DFT results

## gas-phase reaction Al(CH3CH(CH3)O)(C2H5)2 → Al(CH3CH(CH3)O)(C2H5)(CH2) + CH3
CCSD(T)//PBE0-D3(BJ) results
remark: not checked against measurements
molar enthalpy of reaction at 298 K: 338.6 kJ mol⁻¹

## CoI2 (C2/m)
optB88-vdW//rev-vdW-DF2 results
remark: open d shells are described poorly without a U; on a k-mesh that can miss the band edges
calculated E_gap: 0.0 eV

## regular Si-Si bond with added S near the interface of nitrided SiO2 on Si(001), at a depth of 1.2 Å in the Si from interface 1
HSE06 hybrid DFT results
remark: one site in one model
net spin polarization N↑ − N↓ in charge state 0: 0.00 μB
shortest bond distance from the S atom, to a neighbouring Si, charge state 0: 2.12 angstrom
q_IAO(S), charge state 0: -0.40 e

## gaseous PtOCl⁻, triplet, anion of: chlorooxoplatinum
ωB97X-D3(BJ) results
Hirshfeld charge on Pt: -0.10 e
Hirshfeld charge on O: -0.44 e
Hirshfeld charge on Cl: -0.46 e
Hirshfeld Nα − Nβ for the Pt atom: 1.03
Hirshfeld Nα − Nβ for the O atom: 0.85
Hirshfeld Nα − Nβ for the Cl atom: 0.12

## bare TiN(100), reaction Ru(EtCp)(dmpd) → Ru(EtCp)* + dmpd* (Ru(EtCp)(dmpd) = (2,4-dimethylpentadienyl)(ethylcyclopentadienyl)ruthenium) at a full inhibitor layer of acetylacetone (enol) (bound by Hacac → C5H7O2* + ½ H2; 3.4 per nm²), less one molecule per cell,, 1.78 nm² cell, gas at 10 Pa
transition-state theory on optB88-vdW//r2SCAN+rVV10 results
remark: not checked against measurements; from a constrained structure, not a true saddle; with estimated vibrations
log10 of the reactive sticking coefficient at 250 °C: -47.2

## SiClOC(CH₃)(CHC(CH₃)(O))* → SiOC(CH₃)(CHC(CH₃)(O))* + Cl* on the Si-terminated (011) surface of MnP-type RhSi (b < a < c)
RPBE//rev-vdW-DF2 results
transition-state energy relative to the adsorbed reactant: 0.37 eV

## gas-phase reaction HfCl₄ + H₂O₂ → Hf(OOH)Cl₃ + HCl
ωB97X-D3(BJ) results
ΔS‡ (298 K, 1 bar, singlet path, vs. separated reactants): -160.0 J/(mol K)
ΔZPE‡ (singlet, relative to separated reactants): -6.0 kJ mol⁻¹

## pristine C54-TiSi₂(001), reaction HfCl4 → HfCl3* + Cl* at a full inhibitor layer of aniline (bound by aniline → C6H6N* + H*; 4.5 per nm²), less one molecule per cell,, 10 Pa gas pressure, 1.57 nm² cell
transition-state theory on r2SCAN+rVV10 results
remark: not checked against measurements; from a constrained structure, not a true saddle; the inhibitors move aside, over an unknown barrier; the product can fall back, so it assumes a further step that takes 1 s; the slab has a lower form; the top may be a constrained point on the way into the layer; with estimated vibrations
log10 of the net rate per site in s⁻¹ at 150 °C, ignoring competing reactions: -7.0
log10 of the net rate per site in s⁻¹ at 250 °C, ignoring competing reactions: -8.3
log10 of the net rate per site in s⁻¹ at 350 °C, ignoring competing reactions: -9.1

## OH-terminated β-Ga₂O₃(010) with 5.8 terminal OH/nm² plus 5.8 bridging OH/nm², reaction OH* + MeSO3H → O3SMe* + H2O (surface group's replacement), slab model with a 1.37 nm² lateral cell
r2SCAN+rVV10 results
remark: not checked against measurements; no saddle was found; the barrier from the intact adsorbed state is unknown
activation barrier relative to the start of the reaction pathway: 0.00 eV
overall energy barrier including desorption (largest rise from any state to a later one): 0.84 eV

## 2H-molybdenum ditelluride (#194), P_Mo center
HSE06 hybrid DFT results
remark: a charge may not be stable; this method missed its lab check
ε(-1/-2) − Ev: 1.19 eV
Ec − ε(-1/-2): 0.02 eV

## aqueous cleavage of the Hf-O bond of Hf(OH)3-OZr(OH)3 (a cluster model of doped or mixed HfO2) by water, neat H₂O, hydrolytic route, 3 added explicit H₂O
r2SCAN-D4/SMD//B3LYP-D4 results
remark: this method missed its lab check; includes the metal's uptake of water; the metal may hold too few waters; forms with a further bridge, which can be much lower, were left out
ΔG(separated reactants → reactant complex) at 25 °C: -73.4 kJ mol⁻¹
Gibbs free energy of activation for Hf–O bond cleavage at 25 °C relative to the separated reactants: -23.8 kJ mol⁻¹
G(product complex) − G(separated reactants) at 25 °C: -29.7 kJ mol⁻¹

## anatase polymorph of TiO₂ with 1 Bi and 1 Ta incorporated substitutionally at Ti sites for every 8 formula units, most stable of the configurations tested, unstressed, P1 space group
r2SCAN+rVV10 results
remark: not checked against measurements
average Ti–ligand bond length: 1.937 angstrom
Ti-site ECoN: 5.6
average Bi–ligand bond length: 2.291 angstrom
Bi-site ECoN: 5.6
average Ta–ligand bond length: 1.971 angstrom
Ta-site ECoN: 5.9

## CH₃CH(CH₃)NH₂ on the Al/Ni-terminated (110) surface of NiAl
optB88-vdW//rev-vdW-DF2 results
remark: the same calculation in rev-vdW-DF2 missed its lab check
E_ads (negative if bound): -1.20 eV
ΔE_form with CH₄, NH₃ and H₂ gases as the energy reference: 0.88 eV

## the reaction SiClN(C(CH3)(NCH(CH3)2))(CH(CH3)2)* → iPr-amd* + SiCl* on Si-terminated NiSi2(111), iPr-amd: N,N'-diisopropylacetamidinate
optB88-vdW//rev-vdW-DF2 results
remark: the same calculation in rev-vdW-DF2 missed its lab check; the barrier may be too low, as DFT didn't follow the whole path
transition-state energy relative to the adsorbed reactant: 0.67 eV

## SrTiO₃ perovskite (2 Nb_Ti + 1 Sr vacancy per 4 f.u.), most stable of the configurations tested, unstressed, C2 space group
HSE06 on r2SCAN+rVV10 geometries results
remark: not checked against measurements
calculated E_gap: 3.5 eV

## gas-phase dissociation 4-CF3C6H4NH2⁺ → C7H6F2N (SMILES Nc1ccc([C](F)F)cc1) + F⁺, parent molecule: 4-(trifluoromethyl)aniline
ωB97M-V//ωB97X-D3(BJ) results
remark: not checked against measurements
fragmentation energy at 0 K: 14.54 eV

## B-tantalum pentoxide, W_Ta center
DD-RSH-CAM results
remark: spin-orbit coupling matters here, and is left out; less sure for a partly filled d or f shell; a charge may not be stable
ε(-2/-3) − Ev: 5.36 eV
Ec − ε(-2/-3): 0.29 eV

## gas-phase dissociative electron attachment e⁻ + SnMe2(OMe) → SnMe(OMe) + CH3⁻
r2SCAN-D4//ωB97X-D3(BJ) results
remark: not checked against measurements
0 K thermochemical threshold energy: 1.32 eV

## CH3NCH2 adsorbed on Si-terminated ZrSi2(021) (axes c < a < b)
detailed balance with unit sticking on RPBE//rev-vdW-DF2 results
remark: the same calculation in rev-vdW-DF2 missed its lab check on binding energies
lg(k_des/s⁻¹) at T = 200 °C: 10.3
lg(k_des/s⁻¹) at T = 300 °C: 11.7
lg(k_des/s⁻¹) at T = 400 °C: 12.6

## substitutional defect O_Se in an unsupported 1T-ZrSe₂ sheet one monolayer thick
HSE06 hybrid DFT results
stable charge state at midgap Fermi level: 0.00 e
only stable defect charge: 0.00 e

## amorphous HfO₂ surface with an OH density of 6.7 nm⁻², reaction O-H* + Hf(NEtMe)4 → O-Hf(NEtMe)3* + HNEtMe (Hf(NEtMe)4 = tetrakis(ethylmethylamido)hafnium) at a full inhibitor layer of butylphosphonic acid (bound by BuPO3H2 + OH* → PC4H10O3* + H2O; 3.3 per nm²), 1.19 nm² of surface per supercell
optB88-vdW//r2SCAN+rVV10 results
remark: not checked against measurements; a structure isn't fully relaxed; from a constrained structure, not a true saddle; one patch of a glass that a learned potential made; other bonds change too
transition-state energy referenced to the reactants at infinite separation: 3.38 eV
reaction barrier from the adsorbed state: 4.49 eV
transition-state energy difference between the inhibited and uninhibited surfaces (inhibited − uninhibited, each at its best site): 5.56 eV

## an O vacancy in amorphous In-Ga oxide (In:Ga = 3:1), 180-atom sample no. 5
HSE06 hybrid DFT results
remark: a learned potential made the glass; not checked against measurements; the RPA puts such levels lower in energy; corrected for the glass's own relaxation
depth of the thermodynamic transition level ε(+2/0) below the CBM, using the most stable site for each charge: -0.68 eV

## amorphous InGaZnO4 (cooled at 270 K/ps), Ga atom (bonded to 5 O; 3.68 Å from the defect) at an O vacancy holding two H (charge 0; as two H on metals; the missing O was bonded to 3 Zn; nearest metals Zn at 1.6 Å, Zn at 2.1 Å, Zn at 2.3 Å, Zn at 3.1 Å and In at 3.7 Å)
r2SCAN meta-GGA results
remark: not checked against measurements; a learned potential made the glass; with the core hole its sign may differ
Ga 1s binding energy shift in the initial-state approximation, relative to the Ga mean in the pristine film: 0.29 eV
Ga 1s binding energy shift without final-state effects, relative to the same atom in the absence of the defect: 0.00 eV

## amorphous hydrogenated silicon nitride (SiN:H) with 20 atomic percent hydrogen (simulation cell Si₄₄N₆₂H₂₆), reaction Si-N + H2O → Si-OH + H-N of one molecule with one Si-N bond, site-averaged over 3 representative bonds
rev-vdW-DF2 on r2SCAN+rVV10 geometries results
remark: the same calculation in r2SCAN+rVV10 missed its lab check on reaction energies; the glass is a bond-switching model; many such bonds gave no path; at some sites the attacked bond doesn't fully break; at some sites it includes a lasting rearrangement of the glass
reaction energy ΔE referenced to the isolated molecule and the bare glass, negative if favorable: 1.30 eV